Calculated properties

Compound  Symmetry  Case  Method  Remark  Result  experimental value
Ta4 W3  I4/mmm  -  GGA-PBEsol  -  C33 359.6 GPa; C44 64.32 GPa; Poisson's ratio (Voigt–Reuss–Hill average) 0.371; vL (polycrystal) 4.369 km/s; transverse acoustic velocity vT in polycrystalline form 1.976 km/s; ΘD (elastic) 259.7 K  -
AlGaSbBi  I212121  -  DFT-LDA  -  formation energy referenced to the P-4m2 phases of Ga2SbBi and Al2SbBi 4.524 meV atom⁻¹; GH 29.49 GPa; polycrystalline Young's modulus (Hill) 74.15 GPa; highest zone-center phonon frequency of the computed cell 307.9 cm^-1; Poisson's ratio (Voigt–Reuss–Hill average) 0.257; vL (polycrystal) 3.863 km/s  -
RbAuS  Cmcm  on the lattice of KAuS  HSE  doubtful: it relaxed to a cell whose proportions differ from the given one's by over 8%  computed smallest direct gap 3.249 eV  -
Rh1 W1  P4/mmm  -  r²SCAN  -  phonon contribution to the basal-plane electrical resistivity at 300 K 7.241 μΩ·cm; c-axis resistivity due to electron-phonon scattering at 300 K 7.207 μΩ·cm; EPC constant λ 0.345; electronic mean free path ℓ at 300 K 12.86 nm  -
Hf1 Mo1 Se3 Te1  P3m1  using the TiMoSe3Te cell parameters  HSE  -  computed energy band gap 0.00 eV  -
SnPt3Ge2  P6/mmm  -  PET-OMat-S (machine-learned potential)  doubtful: it relaxed to a cell whose proportions differ from the given one's by over 8%  enthalpy of formation -0.27 eV/atom  -
H4 Li3 Na1  Pm-3m  -  DFT-LDA  -  atomic volume 9.1 Å³/atom  -
Sc3ZnO  Pm-3m  -  GGA-PBEsol  -  DOS near EF (about ±0.2 eV) 0.413 states/eV per atom; GH 82.10 GPa; polycrystalline Young's modulus (Hill) 197.3 GPa; C11 225.7 GPa; C12 52.61 GPa; C44 79.25 GPa  -
Mg3ZnSe4  R-3m  at 7.5 GPa  mBEEF  -  atomic volume 18.2 Å³/atom  -
VN  I41md  -  GGA-PBEsol  -  lowest zone-center optical phonon frequency (negative if imaginary) 303.8 cm^-1  -
Ba2 Co1 Cu2 Ir3  Pm  -  HSE  -  computed energy band gap 0.00 eV  -
Cd3 Se4 Zn1  R3m  -  mBEEF  -  enthalpy of formation -0.68 eV/atom  -
CoSb3  Im-3  at 0.5 GPa  TASK  -  computed energy band gap 0.56 eV  CoSb3 (skutterudite, Im-3) at ambient pressure: band gap 0.2 eV (approximate)
Y2VPO8  I-4m2  -  DFT-LDA  -  atomic volume 12.1 Å³/atom  -
Cd2 Hg2 Se1 Te3  P3m1  -  GGA-PBEsol  without LO-TO splitting  top zone-centre optical mode 165 cm^-1  -
Au1 Os1 Ru1 Sc3  I4/mmm  -  GGA-PBEsol  -  DOS near EF (about ±0.4 eV) 0.433 states/eV per atom; GH 67.78 GPa; polycrystalline Young's modulus (Hill) 176.8 GPa; highest zone-center phonon frequency of the computed cell 327.1 cm^-1; formation energy referenced to the P4/mmm phases of Sc3Ru2Au and Sc3Os2Au -1.751 meV atom⁻¹; Poisson's ratio (Voigt–Reuss–Hill average) 0.304  -